Simulation summary

We ran LDA on neutral antisite indium on the arsenic sublattice (InAs) (next to 3 Ga and 1 In) in Ga2InAs2Sb (space group P3m1, #156) (24-atom cell, from the pure elements) and found that its E_form is 1.64 eV. When a neutral sulfur-site vacancy (VS) (site 1 of 3) in ordered W0.5Mo0.5S1.5Te0.5 (space group P3m1, #156) (24-atom cell, from the pure elements) is calculated with PBE (remark: doubtful: it includes the strain energy of another functional's geometry), the E_form is 3.05 eV. We ran PBE on a neutral carbon-site vacancy (VC) (next to 3 Nb and 3 Ta) in ordered Ta0.75Nb0.25C (space group R-3m, #166) (32-atom cell, from the pure elements) and found that its E_form is 0.43 eV. We ran WC on a neutral sodium-site vacancy (VNa) in NaHS (space group P21/m, #11) (36-atom cell, from the pure elements) (remark: doubtful: it includes the strain energy of another functional's geometry) and found that its E_form is 3.28 eV. We ran PBE+SOC on a neutral iodine-site vacancy (VI) in Hg2AsI (space group R3m, #160) (28-atom cell, from the pure elements) (remark: doubtful: it includes the strain energy of another functional's geometry) and found that its E_form is 1.88 eV. We ran PBE on a neutral tungsten-site vacancy (VW) in WTaN2 (space group Imm2, #44) (32-atom cell, from the pure elements) and found that its E_form is -2.12 eV. We ran PBE on neutral antisite tellurium on the cadmium sublattice (TeCd) in wurtzite CdTe (36-atom cell, Cd-rich) and found that its E_form is 3.11 eV. When a neutral Bi vacancy in a sheet of BiSbSe3 (20-atom cell, from the pure elements) is calculated with MACE-MPA-0+D3(BJ) (machine-learned potential), the E_form is 2.07 eV. When neutral antisite germanium on the magnesium sublattice (GeMg) in MgGeO3 (space group R32, #155) (40-atom cell, from the pure elements) is calculated with SevenNet-0 (machine-learned potential), the E_form is 5.04 eV. We ran PBE+D3(BJ) on a neutral germanium-site vacancy (VGe) in Ge2CO2 (space group I-4m2, #119) (25-atom cell, from the pure elements) and found that its E_form is 8.04 eV. We ran LDA on a neutral antimony-site vacancy (VSb) (site 1 of 2) in Al6PAs3Sb2 (space group Pmm2, #25) (24-atom cell, from the pure elements) and found that its E_form is 3.04 eV. When a neutral niobium-site vacancy (VNb) in ordered LiTa0.5Nb0.5O3 (space group R3, #146) (40-atom cell, from the pure elements) is calculated with PBE, the E_form is 17.04 eV.